DFT results

r2SCAN+rVV10 predicts that Ba2Au2Bi [Immm, no. 71] has a barium 5d density of states at the Fermi energy per eV per barium atom of 0.40, a gold 5d density of states at the Fermi energy per eV per gold atom of 0.040, a bismuth 6s density of states at the Fermi energy per eV per bismuth atom of 0.043 and a bismuth 6p density of states at the Fermi energy per eV per bismuth atom of 0.31.
r²SCAN predicts that V4CAs2 [Pbam, no. 55] has a vanadium 3d density of states at the Fermi energy per eV per vanadium atom of 0.84, a carbon 2p density of states at the Fermi energy per eV per carbon atom of 0.064, an arsenic 4s density of states at the Fermi energy per eV per arsenic atom of 0.009 and an arsenic 4p density of states at the Fermi energy per eV per arsenic atom of 0.097.
r²SCAN gives TiFeCuSn [F-43m] a titanium 3d density of states at the Fermi energy per eV per titanium atom of 0.74, an iron 3d density of states at the Fermi energy per eV per iron atom of 0.39, a copper 3d density of states at the Fermi energy per eV per copper atom of 0.10, a tin 5s density of states at the Fermi energy per eV per tin atom of 0.005 and a tin 5p density of states at the Fermi energy per eV per tin atom of 0.14.
r²SCAN predicts that Mg15In4Ga [P4/mmm, no. 123] has an indium 5s density of states at the Fermi energy per eV per indium atom of 0.063, an indium 5p density of states at the Fermi energy per eV per indium atom of 0.68, a gallium 4s density of states at the Fermi energy per eV per gallium atom of 0.058 and a gallium 4p density of states at the Fermi energy per eV per gallium atom of 0.69.
r²SCAN gives HfTiNi4Al2 [P4/mmm, no. 123] a hafnium 5d density of states at the Fermi energy per eV per hafnium atom of 0.71, a titanium 3d density of states at the Fermi energy per eV per titanium atom of 0.98, a nickel 3d density of states at the Fermi energy per eV per nickel atom of 0.68 and an aluminum 3p density of states at the Fermi energy per eV per aluminum atom of 0.34.
r2SCAN+rVV10 predicts that 2H-niobium diselenide [P6_3/mmc, no. 194] has a niobium 4d density of states at the Fermi energy per eV per niobium atom of 0.74 and a selenium 4p density of states at the Fermi energy per eV per selenium atom of 0.099.
r2SCAN+rVV10 predicts that MgTi3Se6 [P2_1/m, no. 11] has a titanium 3d density of states at the Fermi energy per eV per titanium atom of 0.64 and a selenium 4p density of states at the Fermi energy per eV per selenium atom of 0.053.
r²SCAN gives YCu4P3 [P4/mmm, no. 123] an yttrium 4d density of states at the Fermi energy per eV per yttrium atom of 0.22, a copper 3d density of states at the Fermi energy per eV per copper atom of 0.065 and a phosphorus 3p density of states at the Fermi energy per eV per phosphorus atom of 0.16.
r2SCAN+rVV10 predicts that NiTiTe2 [Cmce, no. 64] has a nickel 3d density of states at the Fermi energy per eV per nickel atom of 0.20, a titanium 3d density of states at the Fermi energy per eV per titanium atom of 0.48, a tellurium 5s density of states at the Fermi energy per eV per tellurium atom of 0.006 and a tellurium 5p density of states at the Fermi energy per eV per tellurium atom of 0.15.
r2SCAN+rVV10 gives K2CrNpTe4 [P2/m, no. 10] a chromium 3d density of states at the Fermi energy per eV per chromium atom of 0.44, a neptunium 6d density of states at the Fermi energy per eV per neptunium atom of 0.092, a neptunium 5f density of states at the Fermi energy per eV per neptunium atom of 0.41, a tellurium 5s density of states at the Fermi energy per eV per tellurium atom of 0.012 and a tellurium 5p density of states at the Fermi energy per eV per tellurium atom of 0.14.
r²SCAN gives Ba2Au3In4Sn [P-4m2, no. 115] a barium 5d density of states at the Fermi energy per eV per barium atom of 0.61, a gold 5d density of states at the Fermi energy per eV per gold atom of 0.091, an indium 5s density of states at the Fermi energy per eV per indium atom of 0.073, an indium 5p density of states at the Fermi energy per eV per indium atom of 0.54, a tin 5s density of states at the Fermi energy per eV per tin atom of 0.074 and a tin 5p density of states at the Fermi energy per eV per tin atom of 0.36.
r²SCAN gives Mn3Co [P4/mmm] a manganese 3d density of states at the Fermi energy per eV per manganese atom of 0.61 and a cobalt 3d density of states at the Fermi energy per eV per cobalt atom of 0.22.